According to DFT-LDA, anatase TiO2:Zn,Ta (1 Zn and 2 Ta at Ti sites, 16-formula-unit cell) (lowest arrangement found, stress-free, space group P-4m2, the ideal anatase cell's axes a ≤ b) (remark: the same calculation in r2SCAN+rVV10 missed its lab check) has a soft-mode frequency ω_s in the a direction of 243 cm⁻¹, a soft-mode frequency ω_s in the b direction of 243 cm⁻¹, a frequency of the soft mode polarized along c of 332 cm⁻¹, a fraction of the a-axis ionic permittivity due to the soft mode of 0.57, a fractional soft-mode contribution to ε_ion along b of 0.57 and a fractional soft-mode contribution to ε_ion along c of 0.32.

At the r2SCAN+rVV10 level, a rutile TiO2 supercell (16 formula units) with 1 In substituting for Ti and 1 Cl for O (lowest arrangement found, stress-free, space group Cm, the ideal rutile cell's axes a ≤ b) (remark: this method missed its lab check; the rutile cell can't hold a distortion that may lower it; the cell is polar, so this may be a frozen ferroelectric's response; undoped rutile TiO2 comes out much too soft) shows a soft-mode frequency ω_s in the a direction of 101 cm⁻¹, a soft-mode frequency ω_s in the b direction of 101 cm⁻¹, a frequency of the soft mode polarized along c of 47 cm⁻¹, a fraction of the a-axis ionic permittivity due to the soft mode of 0.15, a fractional soft-mode contribution to ε_ion along b of 0.19 and a fractional soft-mode contribution to ε_ion along c of 0.57.

According to DFT (PBEsol), perovskite-phase SrZrO3 with 1 scandium and 1 niobium co-substituted for zirconium in every 8 formula units (lowest arrangement found, stress-free, space group P-1, pseudocubic axes a ≤ b ≤ c) (remark: the same calculation in r2SCAN+rVV10 missed its lab check; its force constants are noisier than usual) has a soft-mode frequency ω_s in the a direction of 117 cm⁻¹, a soft-mode frequency ω_s in the b direction of 101 cm⁻¹, a frequency of the soft mode polarized along c of 101 cm⁻¹, a fraction of the a-axis ionic permittivity due to the soft mode of 0.16, a fractional soft-mode contribution to ε_ion along b of 0.10 and a fractional soft-mode contribution to ε_ion along c of 0.11.

According to DFT (PBEsol), LaLuO3 perovskite ((110) film at 0% biaxial strain, space group P-1, pseudocubic axes a ≤ b) (remark: the same calculation in r2SCAN+rVV10 missed its lab check; r2SCAN+rVV10 missed a lab check of how strain shifts anatase's soft mode) has a soft-mode frequency ω_s in the a direction of 125 cm⁻¹, a soft-mode frequency ω_s in the b direction of 83 cm⁻¹, a frequency of the soft mode polarized along c of 125 cm⁻¹, a fraction of the a-axis ionic permittivity due to the soft mode of 0.21, a fractional soft-mode contribution to ε_ion along b of 0.48 and a fractional soft-mode contribution to ε_ion along c of 0.20.

According to DFT (PBEsol), perovskite NaTaO3 ((001) film at +2% biaxial strain, space group Cm, pseudocubic axes a ≤ b) (remark: the same calculation in r2SCAN+rVV10 missed its lab check; the cell is polar, so this may be a frozen ferroelectric's response; r2SCAN+rVV10 missed a lab check of how strain shifts anatase's soft mode; the soft mode is very sensitive to the pseudopotentials) has a soft-mode frequency ω_s in the a direction of 44 cm⁻¹, a soft-mode frequency ω_s in the b direction of 44 cm⁻¹, a frequency of the soft mode polarized along c of 100 cm⁻¹, a fraction of the a-axis ionic permittivity due to the soft mode of 0.59, a fractional soft-mode contribution to ε_ion along b of 0.79 and a fractional soft-mode contribution to ε_ion along c of 0.37.

According to DFT (PBEsol), BaTiO3 perovskite ((001) film clamped to the lattice of LaNiO3, space group P4mm, pseudocubic axes a ≤ b) (remark: the same calculation in r2SCAN+rVV10 missed its lab check; the cell is polar, so this may be a frozen ferroelectric's response; r2SCAN+rVV10 missed a lab check of how strain shifts anatase's soft mode) has a soft-mode frequency ω_s in the a direction of 220 cm⁻¹, a soft-mode frequency ω_s in the b direction of 220 cm⁻¹, a frequency of the soft mode polarized along c of 157 cm⁻¹, a fraction of the a-axis ionic permittivity due to the soft mode of 0.76, a fractional soft-mode contribution to ε_ion along b of 0.76 and a fractional soft-mode contribution to ε_ion along c of 0.68.

According to DFT (PBEsol), the Ruddlesden–Popper (RP) compound Sr5Sn4O13 (stress-free, space group Cmc21, the ideal Ruddlesden-Popper cell's axes a ≤ b) (remark: the same calculation in r2SCAN+rVV10 missed its lab check) has a soft-mode frequency ω_s in the a direction of 144 cm⁻¹, a soft-mode frequency ω_s in the b direction of 144 cm⁻¹, a frequency of the soft mode polarized along c of 150 cm⁻¹, a fraction of the a-axis ionic permittivity due to the soft mode of 0.14, a fractional soft-mode contribution to ε_ion along b of 0.14 and a fractional soft-mode contribution to ε_ion along c of 0.20.